Q: What does HSE06 at r2SCAN's lattice give for C on N's site next to a vacancy of N in BN (F-43m) (charge +2, Cs symmetry)?
A: The bond length C-B (the shortest at the defect) is 1.480 Å.